Simulation summary

When a complex of an aluminum atom occupying a hafnium lattice site and an oxygen vacancy in m-hafnia (on the O site with 4 Hf neighbours at a mean 2.20 Å, net spin 0 μB at charge -1 and 1 μB at charge -2) is calculated with HISS (remark: the pair isn't bound at some charges; the host also self-traps holes; such values missed their lab check), the PL band width W(0 K) for hole capture by the -2 state is 0.50 eV.